DFT results

Na₂LiRhH₄ (Cmcm) by r2SCAN + SOC → valence spin splitting 0.00 meV, valence spin splitting coefficient α 0.00 eV Å, conduction spin splitting 0.00 meV, conduction spin splitting coefficient α 0.00 eV Å
NaAcFeH₆ (P3m1) by r2SCAN + SOC → valence spin splitting 8 meV, conduction spin splitting 59 meV